a shorted capacitor of polar (Pca21) Hf0.5Zr0.5O2 (111) between Ru(0001) electrodes, 10 cation planes thick, ordered alloy, hcp Ru strained to fit the film, abrupt single-domain model, polarization counted from cubic fluorite; r2SCAN+rVV10 (remark: not checked against measurements); lower principal value of the electrode's lattice-mismatch strain when fitted to the film (positive if stretched): -0.1 %; maximum principal strain of the electrode matched to the film (tensile positive): 2.6 %
short-circuited thin-film capacitor of (001)-oriented P4mm KNbO3 contacted by the LaO planes of two LaNiO3(001) electrodes, single-domain NbO2-terminated slab, 17 cation layers thick, cubic perovskite LaNiO3 constrained to the slab's in-plane lattice, abrupt contacts; r2SCAN+rVV10 (remark: not checked against measurements); lower principal value of the electrode's lattice-mismatch strain when fitted to the film (positive if stretched): 4.6 %; maximum principal strain of the electrode matched to the film (tensile positive): 4.6 %
a shorted capacitor of tetragonal (P4mm) PbTiO3 (001) between RuO2-ended SrRuO3(001) electrodes, 13 cation planes thick, ending in PbO, cubic perovskite SrRuO3 strained to fit the film, abrupt single-domain model; r2SCAN+rVV10 (remark: not checked against measurements); lower principal value of the electrode's lattice-mismatch strain when fitted to the film (positive if stretched): -1.0 %; maximum principal strain of the electrode matched to the film (tensile positive): -1.0 %
short-circuited thin-film capacitor of (001)-oriented P4mm PbTiO3 contacted by the SrO planes of two SrMoO3(001) electrodes, single-domain TiO2-terminated slab, 17 cation layers thick, cubic perovskite SrMoO3 constrained to the slab's in-plane lattice, abrupt contacts; r2SCAN+rVV10 (remark: not checked against measurements); lower principal value of the electrode's lattice-mismatch strain when fitted to the film (positive if stretched): -2.6 %; maximum principal strain of the electrode matched to the film (tensile positive): -2.6 %
MFM capacitor at V = 0 (film: Pca21 ZrO2 (111), both electrodes: Ti (0001)), 6 cation planes thick, hcp Ti strained to fit the film, single domain, polarization counted from cubic fluorite; r2SCAN+rVV10 (remark: not checked against measurements); lower principal value of the electrode's lattice-mismatch strain when fitted to the film (positive if stretched): -7.4 %; maximum principal strain of the electrode matched to the film (tensile positive): -5.0 %
orthorhombic (Pca2_1) Hf0.5Zr0.5O2(001) ferroelectric capacitor with N-terminated MoN(0001) electrodes at zero bias, t_FE = 8 cation layers, ordered alloy, MoN (NiAs type) strained to match the FE, single domain, abrupt electrode/FE interfaces, P = 0 for cubic fluorite; r2SCAN+rVV10 (remark: not checked against measurements); lower principal value of the electrode's lattice-mismatch strain when fitted to the film (positive if stretched): -8.1 %; maximum principal strain of the electrode matched to the film (tensile positive): 1.9 %
short-circuited LaNiO3(001)/HfO2(001)/LaNiO3(001) capacitor with a polar Pca2_1 film and LaO-terminated electrodes, 8 cation planes thick, cubic perovskite LaNiO3 strained to fit the film, abrupt single-domain model, polarization counted from cubic fluorite; r2SCAN+rVV10 (remark: not checked against measurements); lower principal value of the electrode's lattice-mismatch strain when fitted to the film (positive if stretched): -6.6 %; maximum principal strain of the electrode matched to the film (tensile positive): -2.7 %
a shorted capacitor of wurtzite AlN (0001) between N-ended WN(0001) electrodes, 8 cation planes thick, NiAs-type WN strained to fit the film, abrupt single-domain model; r2SCAN+rVV10 (remark: not checked against measurements); lower principal value of the electrode's lattice-mismatch strain when fitted to the film (positive if stretched): -3.2 %; maximum principal strain of the electrode matched to the film (tensile positive): -3.2 %
(0001)-oriented wurtzite AlN between short-circuited cobalt-terminated CoSi2(001) electrodes, abrupt single-domain model, 8 cation planes across the film, CoSi2 (Fm-3m fluorite) lattice-matched to the film by strain; r2SCAN+rVV10 (remark: not checked against measurements); lower principal value of the electrode's lattice-mismatch strain when fitted to the film (positive if stretched): -2.6 %; maximum principal strain of the electrode matched to the film (tensile positive): 1.2 %
a shorted capacitor of polar (Pca21) Hf0.5Zr0.5O2 (001) between W(110) electrodes, 8 cation planes thick, ordered alloy, at -1% biaxial strain, bcc W strained to fit the film, abrupt single-domain model, polarization counted from cubic fluorite; r2SCAN+rVV10 (remark: not checked against measurements); lower principal value of the electrode's lattice-mismatch strain when fitted to the film (positive if stretched): -0.7 %; maximum principal strain of the electrode matched to the film (tensile positive): 1.1 %
(0001)-oriented wurtzite Al0.67Sc0.33N between short-circuited titanium-terminated TiN(111) electrodes, film thickness 10 cation planes, less abundant cation ordered in zigzag chains, rock-salt-structured TiN strained in-plane to match the film, atomically sharp interfaces, single-domain state; r2SCAN+rVV10 (remark: not checked against measurements); lower principal value of the electrode's lattice-mismatch strain when fitted to the film (positive if stretched): -5.6 %; maximum principal strain of the electrode matched to the film (tensile positive): -5.1 %
a shorted capacitor of wurtzite ZnO (0001) between Ru(0001) electrodes, 8 cation planes thick, hcp Ru strained to fit the film, abrupt single-domain model; r2SCAN+rVV10 (remark: not checked against measurements); lower principal value of the electrode's lattice-mismatch strain when fitted to the film (positive if stretched): 3.6 %; maximum principal strain of the electrode matched to the film (tensile positive): 3.6 %
metal-ferroelectric-metal stack of (001)-oriented P4mm BaTiO3 and Pt(001) electrodes at zero bias, t_FE = 17 cation layers, TiO2-terminated, film strain ε_xx = ε_yy = -1%, FCC Pt strained to the FE lattice, sharp interfaces, single domain; r2SCAN+rVV10 (remark: not checked against measurements); lower principal value of the electrode's lattice-mismatch strain when fitted to the film (positive if stretched): -0.2 %; maximum principal strain of the electrode matched to the film (tensile positive): -0.2 %
metal-ferroelectric-metal stack of (001)-oriented P4mm BaTiO3 and Ir(001) electrodes at zero bias, 16 cation planes thick, ending in TiO2 below and BaO above, fcc Ir strained to fit the film, abrupt single-domain model; r2SCAN+rVV10 (remark: not checked against measurements); lower principal value of the electrode's lattice-mismatch strain when fitted to the film (positive if stretched): 3.1 %; maximum principal strain of the electrode matched to the film (tensile positive): 3.1 %
metal-ferroelectric-metal stack of (001)-oriented P4mm KNbO3 and Pt(001) electrodes at zero bias, 17 cation planes thick, ending in KO, fcc Pt strained to fit the film, abrupt single-domain model; r2SCAN+rVV10 (remark: not checked against measurements); lower principal value of the electrode's lattice-mismatch strain when fitted to the film (positive if stretched): 0.9 %; maximum principal strain of the electrode matched to the film (tensile positive): 0.9 %